Simulation summary

C5H14N2O7Se2V (P21, no. 4)
functional: r²SCAN+rVV10
ρ: 2.40 g/cm^3

Ac4ThP5 (I4/m, no. 87)
functional: r²SCAN+rVV10
plasma frequency ωp: 2.77 eV
root mean square (RMS) electron velocity on the Fermi surface: 6.16 ×10⁵ m/s
resistivity–mean free path product (ρλ): 40.1 ×10⁻¹⁶ Ω m²
lowest Drude plasma frequency: 2.68 eV
maximum plasma energy ħω_p: 2.93 eV
resistivity–mean free path product along the best axis: 36.2 ×10⁻¹⁶ Ω m²